compound, case, method, remark, thermodynamic threshold energy at 0 K [eV]
gas-phase dissociative ionization e⁻ + TeCl(NEtMe) → TeCl⁺ + NEtMe + 2 e⁻, -, ωB97M-V//ωB97X-D3(BJ), not checked against measurements, 10.79
gas-phase dissociative electron attachment e⁻ + GeH2(tBu) → GeH2 + tBu⁻, -, PBE0-D3(BJ)//ωB97X-D3(BJ), not checked against measurements, 2.03
gas-phase dissociative electron attachment e⁻ + GaMe2(CH2SiMe3) → GaMe(CH2SiMe3) + CH3⁻, -, ωB97M-V//ωB97X-D3(BJ), not checked against measurements, 3.20
Si⁻ formation from gaseous Si(OSiH₃) by electron attachment with loss of neutral SiH₃O, -, ωB97M-V//ωB97X-D3(BJ), not checked against measurements, 3.95
gas-phase ion-pair dissociation e⁻ + MnOF₂ → MnOF⁺ + F⁻ + e⁻, -, r2SCAN-D4//ωB97X-D3(BJ), not checked against measurements, 11.40
gas-phase ion-pair dissociation e⁻ + IrCl₂Br → IrClBr⁺ + Cl⁻ + e⁻, -, PBE0-D3(BJ)//ωB97X-D3(BJ), not checked against measurements; a ground state's spin is unsure, 8.70
gas-phase dissociative ionization e⁻ + CH2=CMeCOOMe → CH3C(CH2)CO + OCH3⁺ (rearranged) + 2 e⁻, parent molecule: methyl methacrylate, PBE0-D3(BJ)//ωB97X-D3(BJ), -, 11.41
the gas-phase dissociative ionization e⁻ + CFClBr2 → CFClBr⁺ + Br + 2 e⁻, -, r2SCAN-D4//ωB97X-D3(BJ), -, 10.50
the gas-phase dissociative ionization e⁻ + ScCl2(SH) → ScCl2 + SH⁺ + 2 e⁻, -, r2SCAN-D4//ωB97X-D3(BJ), not checked against measurements, 14.40
dissociative electron capture by gaseous SiO(OH) to give Si(OH)⁻ and atomic oxygen, -, PBE0-D3(BJ)//ωB97X-D3(BJ), not checked against measurements, 5.07
gas-phase electron-impact dissociative ionization e + Ir(OH)₃ → Ir(OH)₂⁺ + OH + 2e, -, CCSD(T)//ωB97X-D3(BJ), "not checked against measurements; includes a large, rough spin-orbit shift", 11.70
electron-induced loss of a singly charged fluorine cation from gas-phase GeF₃I leaving neutral GeF₂I and 2 free electrons, -, ωB97M-V//ωB97X-D3(BJ), not checked against measurements, 22.47
Cr⁺ production in the gas phase through e⁻ + CrO → Cr⁺ + O + 2e⁻, -, B2GP-PLYP-D3(BJ)//ωB97X-D3(BJ), not checked against measurements; spin-contaminated, 10.72
dissociative electron capture by gaseous InF₂I to give InF₂⁻ and atomic iodine, -, PBE0-D3(BJ)//ωB97X-D3(BJ), not checked against measurements, -0.50
the gas-phase dissociative ionization e⁻ + AlH2(SiMe3) → AlH(SiMe3) + H⁺ + 2 e⁻, -, r2SCAN-D4//ωB97X-D3(BJ), not checked against measurements, 16.91
the gas-phase dissociative ionization e⁻ + CHFBr → CHBr + F⁺ + 2 e⁻, -, B2GP-PLYP-D3(BJ)//ωB97X-D3(BJ), not checked against measurements; a ground state's spin is unsure, 22.23
gas-phase electron-impact dissociative ionization e + SiF₂(OH)₂ → SiF₂(OH)⁺ + OH + 2e, -, PBE0-D3(BJ)//ωB97X-D3(BJ), not checked against measurements, 14.02
the gas-phase ion-pair formation e⁻ + nHexNH2 → CH3CH2CH2CH2CH2CH2NH⁺ (rearranged) + H⁻ + e⁻, parent molecule: hexylamine, PBE0-D3(BJ)//ωB97X-D3(BJ), not checked against measurements, 8.63
gas-phase dissociative ionization e⁻ + SiH2(OMe) → SiH2⁺ + OCH3 + 2 e⁻, -, r2SCAN-D4//ωB97X-D3(BJ), not checked against measurements, 12.70
the gas-phase dissociative ionization e⁻ + AsHBr → AsH + Br⁺ + 2 e⁻, -, ωB97M-V//ωB97X-D3(BJ), not checked against measurements, 14.26
ion-pair process e⁻ + InCl₂(PH₃) → [InCl₂]⁻ + [PH₃]⁺ + e⁻ (gas phase), -, r2SCAN-D4//ωB97X-D3(BJ), not checked against measurements, 6.96
gas-phase dissociative ionization e⁻ + SnMeF → SnF⁺ + CH3 + 2 e⁻, -, CCSD(T)//ωB97X-D3(BJ), not checked against measurements, 9.66
gas-phase dissociative electron attachment e⁻ + InH2(OiPr) → InH2⁻ + OiPr, -, PBE0-D3(BJ)//ωB97X-D3(BJ), not checked against measurements, 1.89
gas-phase dissociative ionization e⁻ + Te(tBu)F → TeF⁺ + tBu + 2 e⁻, -, CCSD(T)//ωB97X-D3(BJ), not checked against measurements, 11.29
the gas-phase dissociative ionization e⁻ + GeH2Ph → GeHPh + H⁺ + 2 e⁻, -, PBE0-D3(BJ)//ωB97X-D3(BJ), not checked against measurements, 15.94
the gas-phase dissociative ionization e⁻ + W(vinyl)F5 → W(vinyl)F4⁺ + F + 2 e⁻, -, r2SCAN-D4//ωB97X-D3(BJ), not checked against measurements, 12.49
gas-phase dissociative ionization e⁻ + BBr3(py) → BBr3 + pyridine⁺ + 2 e⁻, py: pyridine, ωB97M-V//ωB97X-D3(BJ), not checked against measurements, 10.37
the gas-phase dissociative electron attachment e⁻ + SiH2(NMe2) → SiH2⁻ + NMe2, -, B2GP-PLYP-D3(BJ)//ωB97X-D3(BJ), not checked against measurements, 2.03
gas-phase dissociative electron attachment e⁻ + Si(OMe)3(OiPr) → Si(OMe)3⁻ + OiPr, -, r2SCAN-D4//ωB97X-D3(BJ), not checked against measurements, 3.83
gas-phase dissociative electron attachment e⁻ + Te(tBu)F → Te(tBu) + F⁻, -, ωB97M-V//ωB97X-D3(BJ), not checked against measurements, 0.28
the gas-phase dissociative electron attachment e⁻ + BCl2(OPh) → BCl(OPh)⁻ + Cl, -, r2SCAN-D4//ωB97X-D3(BJ), not checked against measurements, 4.05
the gas-phase dissociative electron attachment e⁻ + ZnMe(OSiMe3) → ZnMe + OSiMe3⁻, -, B2GP-PLYP-D3(BJ)//ωB97X-D3(BJ), not checked against measurements, 1.74